Formula  Case  Theory  Remark  Mean initial-state chemical shift in O 1s binding energy with respect to the same sites in the defect-free host [eV]
InGaZnO4 in a low-density amorphous state at 5.24 g/cm³  13 O atoms (those within 4 Å of the defect) at an O vacancy holding one H (charge -1; as H on metal; the missing O was bonded to 2 Ga and 1 Zn; nearest metals Ga at 1.4 Å, Ga at 1.4 Å, Zn at 1.9 Å, Ga at 3.8 Å and In at 3.8 Å)  r2SCAN meta-GGA  not checked against measurements; a learned potential made the glass; metals trap two of the electrons, and in HSE06 such forms are almost never as stable as charge +1; without the cell's charged background, about 0.2 eV higher per unit of positive charge  -0.12